Simulation summary

Q: What does a mean-field microkinetic model on rev-vdW-DF2 (worse than guessing on published processes) give for thermal ALD of Mo on Mo(110) from Mo(PhEt)2, then CH3CH2I, then H2 (doses: 10 Pa for 2 s then 100 Pa for 10 s then 100 Pa for 10 s, with 5 s purges, PhEt: ethylbenzene) (remark: this model missed its lab check; the model has no sink for the precursor's carbon, so any that stays limits growth; no growth of Mo, with solid MoC favoured; that may be false, as this functional puts deposition too far uphill)?
A: The net growth per cycle (GPC) of Mo at 100 °C is 0.00 atoms/nm², the net growth per cycle (GPC) of Mo at 200 °C is 0.00 atoms/nm², the net growth per cycle (GPC) of Mo at 300 °C is 0.00 atoms/nm² and the net growth per cycle (GPC) of Mo at 400 °C is 0.00 atoms/nm².